When an O atom (neighbours Ga at 1.82 Å (which has 4 O), Zn at 1.94 Å (3 O), Zn at 1.96 Å (4 O); 2.62 Å from the defect) at interstitial H (charge -1; as H on metal; nearest metals Zn at 1.7 Å, Zn at 1.8 Å, Zn at 2.9 Å, In at 3.0 Å and Ga at 3.6 Å) in a-InGaZnO₄ (low density, 5.24 g/cc) is calculated with HSE06 on r²SCAN geometries (remark: such values missed their lab check; a learned potential made the glass; usually not the lowest form at this charge; includes a lasting rearrangement of the glass; the sign means little, as η is near 1), the C_Q(¹⁷O) is 3.88 MHz and the asymmetry η_Q of the quadrupole coupling tensor is 0.97.